According to r2SCAN+rVV10, N substituting for O (site 1 of 3) in Rb2NaMnO4 [P21/m] (1 in 16) has a net spin magnetisation per cell of 7 μB and a maximum local spin moment of 1.544 μB. According to r2SCAN meta-GGA, Ga at the vanadium position (Ga_V) (site 4 of 4) in vanadium(IV) oxyfluoride (VOF2) [P1, triclinic] (1 in 12) has a net spin magnetisation per cell of 10 μB and a maximum local spin moment of 1.379 μB. At the r2SCAN+rVV10 level, Ti at the Cu position (Ti_Cu) in stannite-type CZGeS (1 in 10) (remark: doubtful: the moment doesn't fit the electron count, so bands are partly filled on this k-mesh) shows a net spin magnetisation per cell of 1.963 μB and a maximum local spin moment of 1.254 μB. According to HSE06+D3(BJ), the neutral Zr self-interstitial (Zr_i) in Hf2ZrS4Se2 [P-3m1, trigonal] (36-atom cell) (remark: doubtful) has a net spin magnetisation per cell of 0.500 μB and a maximum local spin moment of 0.065 μB. According to MS-PBEl, Sn at the vanadium position (Sn_V) (7-fold site) in nickel(II) metavanadate (NiV2O6) [Amm2, orthorhombic] (1 in 8) (remark: doubtful: the moment doesn't fit the electron count, so bands are partly filled on this k-mesh) has a net spin magnetisation per cell of 7.221 μB and a maximum local spin moment of 1.623 μB. According to WC, Cl at the O position (Cl_O) (next to 5 Li and 1 Ru) in Li3RuO4 [P2/c, monoclinic] (1 in 16) has a net spin magnetisation per cell of 1 μB and a maximum local spin moment of 1.657 μB. According to DFT (PBEsol), Mn at the Sn position (Mn_Sn) in distrontium stannate (Sr2SnO4) [P4_2/ncm, tetragonal] (1 in 4) has a net spin magnetisation per cell of 3 μB and a maximum local spin moment of 2.506 μB. According to r2SCAN+D3(BJ), a neutral missing P atom (v_P) (site 1 of 4) in ordered In0.625Ga0.375P0.5As0.5 [R3m, rhombohedral] (48-atom cell) (remark: doubtful) has a net spin magnetisation per cell of 0.976 μB. According to AK13, Al at the C position (Al_C) in MgSnC2O6 [R-3, rhombohedral] (1 in 14) has a net spin magnetisation per cell of 0.999 μB and a maximum local spin moment of 0.138 μB. At the r2SCAN meta-GGA level, Cd at the Ga position (Cd_Ga) in NaGaGeO4 [I-4, tetragonal] (1 in 5) shows a net spin magnetisation per cell of 1 μB and a maximum local spin moment of 0.195 μB. At the PBEsol+SOC level, Zn substituting for Si in SiO2 [P6322] (1 in 12) shows a net spin magnetisation per cell of 2 μB, a maximum local spin moment of 0.365 μB and a magnitude of the largest atomic orbital magnetic moment of 0.009 μB. According to AM05+U, Au at the Zn position (Au_Zn) in indium gallium zinc oxide (InGaZnO4) [R3m, rhombohedral] (1 in 4) has a net spin magnetisation per cell of 0.967 μB and a maximum local spin moment of 0.448 μB. According to r2SCAN+D3(BJ)-ATM, Zn at the Al position (Zn_Al) in WAlO4 [C2/m, monoclinic] (16.7% Zn) has a net spin magnetisation per cell of 1 μB and a maximum local spin moment of 0.255 μB. At the HSEsol level, Mo at the Cr position (Mo_Cr) (4-fold site) in MgCr5Se8 [I-4m2, tetragonal] (1 in 10) shows a net spin magnetisation per cell of 32 μB and a maximum local spin moment of 3.888 μB. At the r2SCAN meta-GGA level, a neutral missing Ca atom (v_Ca) (site 2 of 2) in Ca4MgS5 [Immm, orthorhombic] (30-atom cell) (remark: doubtful: the moment doesn't fit the electron count, so bands are partly filled on this k-mesh) shows a net spin magnetisation per cell of 1.193 μB and a maximum local spin moment of 0.157 μB. At the r2SCAN+D3(BJ)-ATM level, a neutral missing Zn atom (v_Zn) (site 2 of 2) in Mg3Zn4O7 [Imm2, orthorhombic] (28-atom cell) shows a net spin magnetisation per cell of 2 μB and a maximum local spin moment of 0.413 μB. At the DFT (PBEsol) level, a neutral missing Mo atom (v_Mo) (next to 6 Te) in TaMoSe2Te2 [P3m1, trigonal] (36-atom cell) (remark: doubtful) shows a net spin magnetisation per cell of 0.000 μB and a maximum local spin moment of 0.000 μB. According to r2SCAN meta-GGA, Cs8SeCl5Br2 [P2/m, monoclinic] (far pair) has a net spin magnetisation per cell of 2 μB, a maximum local spin moment of 0.872 μB and a pair interaction energy E_int (negative values indicate attraction) of 0.005 eV. At the r2SCAN+D3(BJ)-ATM level, Sb substituting for S (next to 1 Hg and 3 Zn) in Cd2HgZn3S6 [P3m1] (1 in 18) (remark: doubtful: the moment doesn't fit the electron count, so bands are partly filled on this k-mesh) shows a net spin magnetisation per cell of 0.556 μB and a maximum local spin moment of 0.141 μB. According to WC, Cl at the Se position (Cl_Se) (site 1 of 3) in ordered Cd0.5Hg0.5Se0.5Te0.5 [P3m1, trigonal] (1 in 9) (remark: doubtful) has a net spin magnetisation per cell of 0.404 μB and a maximum local spin moment of 0.037 μB. At the DFT-LDA level, a neutral Pt vacancy in Ba3PtO4 [I4/mmm] (32-atom cell) (remark: doubtful) shows a net spin magnetisation per cell of 0.417 μB and a maximum local spin moment of 0.365 μB. At the DFT (PBEsol) level, Rb at the Sr position (Rb_Sr) in strontium dialuminate (SrAl4O7) [C2/c, monoclinic] (1 in 4) shows a net spin magnetisation per cell of 1 μB and a maximum local spin moment of 0.334 μB. At the r2SCAN+rVV10 level, In substituting for Cu (site 1 of 2) in Cu3Nb2O8 [P-1] (1 in 6) (remark: not the ground state) shows a net spin magnetisation per cell of 4 μB and a maximum local spin moment of 0.669 μB. At the r2SCAN meta-GGA level, a neutral missing Cs atom (v_Cs) (site 2 of 2) in CsC [P31m, trigonal] (36-atom cell) (remark: doubtful: the cell isn't fully relaxed) shows a net spin magnetisation per cell of 1 μB and a maximum local spin moment of 0.039 μB. At the r2SCAN meta-GGA level, Y at the Ca position (Y_Ca) in scheelite calcium wolframate (25% Y) shows a net spin magnetisation per cell of 1 μB and a maximum local spin moment of 0.353 μB. According to r2SCAN meta-GGA, Ni at the Ga position (Ni_Ga) in Ga2Al5P7 [Imm2, orthorhombic] (1 in 4) (remark: doubtful: the moment doesn't fit the electron count, so bands are partly filled on this k-mesh) has a net spin magnetisation per cell of 1.667 μB and a maximum local spin moment of 0.934 μB. According to r2SCAN meta-GGA, a neutral missing As atom (v_As) (site 5 of 6) in Al7As6Sb [R3m, rhombohedral] (42-atom cell) (remark: doubtful: the moment doesn't fit the electron count, so bands are partly filled on this k-mesh) has a net spin magnetisation per cell of 1.227 μB and a maximum local spin moment of 0.085 μB. At the DFT (PBEsol) level, Fe substituting for Zn in rock-salt ZnO [Fm-3m] (1 in 16) (remark: doubtful: the moment doesn't fit the electron count, so bands are partly filled on this k-mesh) shows a net spin magnetisation per cell of 4.406 μB and a maximum local spin moment of 3.618 μB. At the r2SCAN+rVV10 level, Ti at the Cu position (Ti_Cu) in chalcopyrite copper indium disulfide [I-42d, tetragonal] (25% Ti) (remark: doubtful: the moment doesn't fit the electron count, so bands are partly filled on this k-mesh) shows a net spin magnetisation per cell of 2.278 μB and a maximum local spin moment of 1.389 μB. At the r2SCAN+rVV10 level, a neutral missing As atom (v_As) (site 5 of 7) in In3Al4As7 [Cm, monoclinic] (42-atom cell) (remark: doubtful: the moment doesn't fit the electron count, so bands are partly filled on this k-mesh) shows a net spin magnetisation per cell of 0.875 μB and a maximum local spin moment of 0.095 μB. At the r2SCAN meta-GGA level, vanadium at the Ti position in iron(III) titanate (Fe2TiO5) [C2/c, monoclinic] (1 in 4) shows a net spin magnetisation per cell of 1 μB and a maximum local spin moment of 3.843 μB. At the r2SCAN+D4 level, a neutral missing Cd atom (v_Cd) (next to 3 S and 1 Te) in Mg3Cd3STe5 [P3m1, trigonal] (48-atom cell) (remark: doubtful: the moment doesn't fit the electron count, so bands are partly filled on this k-mesh) shows a net spin magnetisation per cell of 1.556 μB and a maximum local spin moment of 0.405 μB.